r2SCAN+rVV10 on rescaled r2SCAN geometries predicts that Cl bound to the V vacancy in hexagonal VN (vanadium(III) nitride) [P-6m2] (remark: not checked against measurements; the lowest interstitial has a host atom off its site, which may take a high barrier to reach; in the undisturbed crystal it would dissolve less, bind to vacancies much more strongly and perhaps move faster; the small cell strains the interstitial, raising its energy) has a log10 of the vacancies per host atom needed to trap half of the Cl (100 °C) of -52.3, a log10 of the vacancies per host atom needed to trap half of the Cl (400 °C) of -29.3 and a log10 of the vacancies per host atom needed to trap half of the Cl (800 °C) of -18.7.

PBEsol on rescaled r2SCAN geometries gives Cl bound to the Si vacancy in orthorhombic TiSi2 (titanium disilicide) [Cmcm] (most stable of the nonequivalent Si vacancy sites) (remark: not checked against measurements; includes the vacancy's move to another kind of site) a log10 of the vacancies per host atom needed to trap half of the Cl (100 °C) of -61.6, a log10 of the vacancies per host atom needed to trap half of the Cl (400 °C) of -34.6 and a log10 of the vacancies per host atom needed to trap half of the Cl (800 °C) of -22.1.

RPBE on rescaled r2SCAN geometries predicts that Cl bound to the Nb vacancy in cubic NbC (columbium carbide) [Fm-3m] (remark: not checked against measurements; the small cell strains the interstitial, raising its energy) has a log10 of the vacancies per host atom needed to trap half of the Cl (100 °C) of -68.2, a log10 of the vacancies per host atom needed to trap half of the Cl (400 °C) of -37.9 and a log10 of the vacancies per host atom needed to trap half of the Cl (800 °C) of -23.8.

PBEsol on rescaled r2SCAN geometries predicts that Cl trapped at a vacancy of Hf in HfC [Fm-3m] (remark: not checked against measurements; the lone vacancy reconstructs, with host C displaced off the lattice sites) has a log10 of the vacancies per host atom needed to trap half of the Cl (100 °C) of -84.0, a log10 of the vacancies per host atom needed to trap half of the Cl (400 °C) of -46.1 and a log10 of the vacancies per host atom needed to trap half of the Cl (800 °C) of -28.5.